DFT results

With r2SCAN with spin–orbit coupling, we obtain for Fe5Al [#12] a magnetic anisotropy constant of 0.17 MJ/m³, a magnetic anisotropy energy of 0.016 meV per magnetic atom, a magnetic anisotropy field of 0.22 T, a magnetic hardness parameter of 0.23 and a bound on the energy product of 311 kJ/m³. Calculations on Zr2CrSi2 [#12] with r2SCAN with spin–orbit coupling yield a magnetic anisotropy constant of 0.22 MJ/m³ and a magnetic anisotropy energy of 0.12 meV per magnetic atom. With r2SCAN with spin–orbit coupling, we obtain for V6CrCo [#65] a magnetic anisotropy constant of 0.0049 MJ/m³ and a magnetic anisotropy energy of 0.0030 meV per magnetic atom. With r2SCAN with spin–orbit coupling, we obtain for Fe2GeO5 [Cmcm] a magnetic anisotropy constant of 0.34 MJ/m³ and a magnetic anisotropy energy of 0.095 meV per magnetic atom.